tetragonal Cu$_2$Nb (100) (space group I4/mmm) (5.4 Å thin film) was studied in r²SCAN+SOC, where its E$_{surf}$ equals 2.33 J m⁻².

Within GW (G₀W₀@PBEsol), a two-dimensional (2D) nanosheet of MoS$_3$SeW is found to have a calculated largest E$_g$ near the Fermi energy of 2.628 eV and a calculated energy gap between occupied and unoccupied states of 2.628 eV.

Within r²SCAN, rhombohedral Co$_3$Zn (10$\bar{1}$0) (space group R$\bar{3}$m) (5.8 Å thin film) is found to have an average DOS within approximately ±0.2 eV of the Fermi level of 0.687 states/eV per atom, a spin polarisation near the Fermi level of -56.85 % and a highest spin magnetic moment among all atomic sites of 2.051 Bohr magnetons.

Within HSE03, a sheet of SnGeSe4 (space group P21/m) (2 layers) (remark: doubtful: this k-mesh is coarse for a metal) is found to have a conduction band minimum below the vacuum level of 5.53 eV.

Nb3Pd (space group Cmmm) was studied in HSE, where its calculated bandgap equals 0.00 eV.

Within HSE03, tetragonal ordered CdSe$_{0.8}$Te$_{0.2}$ (100) (space group I$\bar{4}$) (14.6 Å thin film) is found to have a conduction band minimum below the vacuum level of 4.59 eV.

Within GGA-PBEsol, P$_{O}$ in orthorhombic Bi$_3$Br$_2$NaO$_4$ (space group Amm2) (1/12 substitution) (remark: doubtful: it relaxed to a cell whose proportions differ from the given one's by over 8%) is found to have a calculated largest E$_g$ near the Fermi energy of 1.042 eV and a calculated energy gap between occupied and unoccupied states of 0.000 eV.

Within SCAN+rVV10, a two-dimensional (2D) nanosheet of BrI$_2$La is found to have a calculated largest E$_g$ near the Fermi energy of 2.984 eV and a calculated energy gap between occupied and unoccupied states of 2.984 eV.

Within r²SCAN, V$_{Al}$[0] (site 1 of 7) in monoclinic Al$_7$As$_3$P$_4$ (space group Cm) (42-site supercell) is found to have a net μ$_{spin}$ per cell of 3 Bohr magnetons and a highest spin magnetic moment among all atomic sites of 0.379 Bohr magnetons.

Within r²SCAN+rVV10, the (010) surface of Sc2WBiO8 (space group Cmmm) (3.4 Å film) is found to have an E$_{surf}$ of 1.19 J m⁻².

orthorhombic HgSTe$_4$Zn$_4$ (space group Imm2) was studied in GGA-PBEsol, where its transverse sound velocity v$_t$ of the polycrystalline aggregate equals 1.933 km s⁻¹ and its elastic Debye temperature θ$_D$ equals 213.9 K.

Within GGA-PBEsol, the (110) surface of Co2CuAl4 (space group I4/mmm) (9.8 Å film) is found to have a workfunction of 4.57 eV.